First-principles data

Task: estimate the HSE06 + Boltzmann transport with a constant mean free path result for antiperovskite InLa3N (Pm-3m) (r2SCAN structure) (remark: the same calculation in r2SCAN missed its lab check; without dispersion, so weakly bound layers or chains may lie too far apart).
Answer: ordinary Hall coefficient for ωcτ ≪ 1 at 295 K (RH < 0 for electrons) -5.50 ×10⁻¹⁰ m³/C

Task: estimate the PBEsol + Boltzmann transport with a constant relaxation time result for lanthanum osmium carbide (La7Os4C9) (C2/m) (r2SCAN structure, axes b < c < a) (remark: the same calculation in r2SCAN missed its lab check on Hall coefficients for a constant mean free path).
Answer: ordinary Hall coefficient R0 in the weak-field limit at 295 K, averaged over directions (negative for electron-like carriers) 11.6 ×10⁻¹⁰ m³/C

Q: What does r2SCAN + Boltzmann transport with a constant mean free path give for lutetium copper silicide (LuCuSi) (P63/mmc) (r2SCAN structure) (remark: this method missed its lab check; the mean Hall coefficient's sign depends on the scattering that is assumed; the bands' parts of the mean Hall coefficient nearly cancel, so unequal scattering could change even its sign)?
A: The ordinary RH at 295 K (H ∥ a, low-field limit, negative if electron-like) is -1.28 ×10⁻¹⁰ m³/C, the RH (ordinary, B → 0, B ∥ c, T = 295 K, negative if electron-like) is -5.13 ×10⁻¹⁰ m³/C and the ordinary Hall coefficient R0 in the weak-field limit at 295 K, averaged over directions (negative for electron-like carriers) is -2.56 ×10⁻¹⁰ m³/C.

Q: What does LAK + Boltzmann transport with a constant relaxation time give for fluorite-type ScH2 (Fm-3m) (r2SCAN structure) (remark: the same calculation in r2SCAN missed its lab check on Hall coefficients for a constant mean free path)?
A: The ordinary Hall coefficient for ωcτ ≪ 1 at 295 K (RH < 0 for electrons) is 0.090 ×10⁻¹⁰ m³/C.

Q: What does PBEsol + Boltzmann transport with a constant mean free path give for barium copper antimonide (BaCu2Sb2) (P4/nmm) (r2SCAN structure) (remark: the same calculation in r2SCAN missed its lab check; so anisotropic that a polycrystal's value can lie far from the mean)?
A: The ordinary RH at 295 K (H ∥ a, low-field limit, negative if electron-like) is 6.53 ×10⁻¹⁰ m³/C, the RH (ordinary, B → 0, B ∥ c, T = 295 K, negative if electron-like) is 1.98 ×10⁻¹⁰ m³/C and the ordinary Hall coefficient R0 in the weak-field limit at 295 K, averaged over directions (negative for electron-like carriers) is 5.01 ×10⁻¹⁰ m³/C.

Task: estimate the HSE06 + Boltzmann transport with a constant relaxation time result for SrAu2Al2 intermetallic (P4/nmm) (r2SCAN structure) (remark: the same calculation in r2SCAN missed its lab check on Hall coefficients for a constant mean free path; the mean Hall coefficient's sign depends on the scattering that is assumed; so anisotropic that a polycrystal's value can lie far from the mean).
Answer: ordinary RH at 295 K (H ∥ a, low-field limit, negative if electron-like) -1.70 ×10⁻¹⁰ m³/C, RH (ordinary, B → 0, B ∥ c, T = 295 K, negative if electron-like) -0.183 ×10⁻¹⁰ m³/C and ordinary Hall coefficient R0 in the weak-field limit at 295 K, averaged over directions (negative for electron-like carriers) -1.19 ×10⁻¹⁰ m³/C

Q: What does HSE06 + Boltzmann transport with a constant mean free path give for barium platinum silicide (BaPtSi) (P213) (r2SCAN structure) (remark: the same calculation in r2SCAN missed its lab check)?
A: The ordinary Hall coefficient for ωcτ ≪ 1 at 295 K (RH < 0 for electrons) is 14.2 ×10⁻¹⁰ m³/C.

Q: What does LAK + Boltzmann transport with a constant mean free path give for B2CLu (Pbam) (r2SCAN structure, axes c < a < b) (remark: the same calculation in r2SCAN missed its lab check; so anisotropic that a polycrystal's value can lie far from the mean)?
A: The ordinary RH at 295 K (H ∥ a, low-field limit, negative if electron-like) is -1.47 ×10⁻¹⁰ m³/C, the low-field Hall coefficient R0 for H ∥ b at T = 295 K is -0.267 ×10⁻¹⁰ m³/C, the RH (ordinary, B → 0, B ∥ c, T = 295 K, negative if electron-like) is 0.521 ×10⁻¹⁰ m³/C and the ordinary Hall coefficient R0 in the weak-field limit at 295 K, averaged over directions (negative for electron-like carriers) is -0.406 ×10⁻¹⁰ m³/C.

Task: estimate the r2SCAN + Boltzmann transport with a constant relaxation time result for CNb2Sn MAX phase (r2SCAN structure) (remark: this method missed its lab check on Hall coefficients for a constant mean free path; a component's sign depends on the scattering that is assumed).
Answer: ordinary RH at 295 K (H ∥ a, low-field limit, negative if electron-like) -3.38 ×10⁻¹⁰ m³/C, RH (ordinary, B → 0, B ∥ c, T = 295 K, negative if electron-like) -0.254 ×10⁻¹⁰ m³/C and ordinary Hall coefficient R0 in the weak-field limit at 295 K, averaged over directions (negative for electron-like carriers) -2.34 ×10⁻¹⁰ m³/C

Task: estimate the HSE06 + Boltzmann transport with a constant relaxation time result for Ni2Zn3Ge (Fd-3m) (r2SCAN structure) (remark: the same calculation in r2SCAN missed its lab check on Hall coefficients for a constant mean free path).
Answer: ordinary Hall coefficient for ωcτ ≪ 1 at 295 K (RH < 0 for electrons) 2.15 ×10⁻¹⁰ m³/C

Task: estimate the LAK + Boltzmann transport with a constant mean free path result for rhodium tin boride (Rh6Sn5B2) (P-62m) (r2SCAN structure) (remark: the same calculation in r2SCAN missed its lab check).
Answer: ordinary RH at 295 K (H ∥ a, low-field limit, negative if electron-like) 2.27 ×10⁻¹⁰ m³/C, RH (ordinary, B → 0, B ∥ c, T = 295 K, negative if electron-like) -3.96 ×10⁻¹⁰ m³/C and ordinary Hall coefficient R0 in the weak-field limit at 295 K, averaged over directions (negative for electron-like carriers) 0.193 ×10⁻¹⁰ m³/C

Q: What does r2SCAN + spin-orbit coupling + Boltzmann transport with a constant mean free path give for costibite CoSSb (r2SCAN structure, axes a < b < c) (remark: the same calculation in r2SCAN missed its lab check; its Fermi surface is small, so slight doping could change this greatly; it has a gap, or nearly one, in some functional, so may be no metal; a component's sign depends on the scattering that is assumed)?
A: The ordinary RH at 295 K (H ∥ a, low-field limit, negative if electron-like) is -81.3 ×10⁻¹⁰ m³/C, the low-field Hall coefficient R0 for H ∥ b at T = 295 K is 198 ×10⁻¹⁰ m³/C, the RH (ordinary, B → 0, B ∥ c, T = 295 K, negative if electron-like) is 157 ×10⁻¹⁰ m³/C and the ordinary Hall coefficient R0 in the weak-field limit at 295 K, averaged over directions (negative for electron-like carriers) is 91.2 ×10⁻¹⁰ m³/C.